* reaction MoO2(acac)2(g) + 11 H2O2(g) → Mo(s) + 10 CO(g) + 18 H2O(g), acac: acetylacetonate: r²SCAN+rVV10//rev-vdW-DF2 (remark: this method missed its lab check, putting depositions too far uphill) reaction energy (electronic) -21.00 eV, reaction free energy at 200 °C with each gas at 1 bar -33.46 eV, reaction free energy at 300 °C with each gas at 1 bar -35.85 eV, reaction free energy at 400 °C with each gas at 1 bar -38.20 eV
* reaction 1/2 [RuCl2(CO)3]2(g) + HCOOH(g) → Ru(s) + CO2(g) + 3 CO(g) + 2 HCl(g): rev-vdW-DF2 (remark: this method missed its lab check, putting depositions too far uphill) reaction energy (electronic) 3.18 eV, reaction free energy at 200 °C with each gas at 1 bar -0.22 eV, reaction free energy at 300 °C with each gas at 1 bar -0.84 eV, reaction free energy at 400 °C with each gas at 1 bar -1.46 eV
* reaction Rh(EtCp)(chd)(g) + 2 HCHO(g) → Rh(s) + C6H6(g) + 7/2 C2H2(g) + 2 CO(g) + 4 H2(g), chd: 1,3-cyclohexadiene: optB88-vdW//rev-vdW-DF2 (remark: this method missed its lab check, putting depositions too far uphill) reaction energy (electronic) 8.80 eV, reaction free energy at 200 °C with each gas at 1 bar 2.48 eV, reaction free energy at 300 °C with each gas at 1 bar 1.40 eV, reaction free energy at 400 °C with each gas at 1 bar 0.30 eV